Simulation summary

| Formula | Symmetry | System | Functional | Remark | Result |
|---|---|---|---|---|---|
| Ba2FeNbO6 | P4/mmm | neutral Fe-on-Nb antisite, 40-atom cell, from the pure elements | HSE06 | not the ground state; doubtful: it includes the strain energy of another functional's geometry | E_f 6.47 eV |
| monoclinic FeIr2 | P2_1/m | - | vdW-DF2 | - | DOS within ~0.4 eV of E_F 1.026 states/eV per atom; maximum spin magnetic moment on a single atom 2.394 μ_B |
| tetragonal Mn2FeNi | I-4m2 | tungsten substitutional on manganese (site 1 of 2), on 1 of 16 sublattice sites | r2SCAN | - | DOS within ~0.4 eV of E_F 0.806 states/eV per atom; spin polarization around the Fermi energy -49.77 % |
| orthorhombic Ba2Au4Ga3Sb | C222 | - | HSE12s | - | DOS within ~0.4 eV of E_F 0.424 states/eV per atom |
| V2WMo2 | R-3m | (0001) surface, 13.3 Å film | r2SCAN | - | DOS within ~0.2 eV of E_F 0.690 states/eV per atom |
| tetragonal Hf2Ni2GaBi | I-42d | - | HSE06 | doubtful | calculated electronic band gap 0.50 eV |
| monoclinic Y3CoTe | P2_1/m | (110)-oriented surface, film 3.5 angstroms in thickness | HSE06 | doubtful: it includes the strain energy of another functional's geometry | surface formation energy 0.94 J/m2 |
| trigonal Nb8CN3 | P-3m1 | neutral carbon vacancy defect, 48-atom supercell | HSE06 | - | DOS within ~0.4 eV of E_F 0.396 states/eV per atom |
| orthorhombic KCaCl3 | Cmcm | neutral chlorine vacancy defect (site 1 of 2), 30-atom supercell | LDA | - | net magnetic moment of the simulation cell (spin only) 1 μ_B; maximum spin magnetic moment on a single atom 0.348 μ_B |
| monoclinic Ag3SiF7 | Cm | indium substitutional on silicon, on 1 of 4 sublattice sites | HSEsol | - | calculated largest energy gap near the Fermi level 2.306 eV; calculated energy of the lowest unoccupied state relative to the highest occupied state 0.037 eV; net magnetic moment of the simulation cell (spin only) 1 μ_B; maximum spin magnetic moment on a single atom 0.245 μ_B |
| hexagonal Pt2Zn3Ge2 | P6_3/mmc | aluminum substitutional on zinc (9-fold site), on 1 of 18 sublattice sites | PBEsol | - | ΔE_sub -0.60 eV |
| MoCoNi2 | - | (001) film, about 8 Å thick ({0001} on the underlying hexagonal axes), with Pt for the outermost Co | LDA | - | DOS within ~0.2 eV of E_F 0.794 states/eV per atom |